First-principles data

At the r2SCAN meta-GGA level, Ca2PtGe2 (P4/mbm) shows a color coordinate L* of 72, a CIELAB a* of -3, a b* (CIELAB color) of -2 and a chroma (C*_ab) of 4.
According to r2SCAN meta-GGA, Co8In (I4/mmm) has a net magnetization of 1.55 μB per atom.
At the r2SCAN meta-GGA level, Fe3PdAl4 (P2/m) shows an electric field gradient V_zz at Pd of 4.49 ×10²¹ V/m², a η_Q(Pd) of 0.45, an absolute value of eQV_zz/h at the palladium nucleus of 71.6 MHz and a frequency of the uppermost Pd NQR line of 20.7 MHz.
According to r2SCAN meta-GGA, ScPdIn5 (P4/mmm) has an absorption cross section per unit volume of a small sphere in water from 400 to 700 nm of 13 μm²/μm³ and an absorption cross section per unit volume of a small sphere in water from 700 to 1350 nm of 4.1 μm²/μm³.
At the r2SCAN meta-GGA level, ZnBe2F6 (C2/c) shows a formation energy from the elements of -3.18 eV per atom.
According to r2SCAN+rVV10, SnVTe4 (C2/m) has an occupied Te 5s band center relative to the Fermi level of -10.86 eV, a number of electrons in occupied 5p states per Te atom of 4.3 and an occupied Te 5p band center relative to the Fermi level of -2.37 eV.
According to r2SCAN+rVV10, TlDyCdCl6 (P-31c) has an energy separation between the two highest valence bands of 0.33 eV.
At the r2SCAN meta-GGA level, Mo3P2 (Pnma) shows a (ρλ)_max (worst transport axis) of 28.2 ×10⁻¹⁶ Ω m².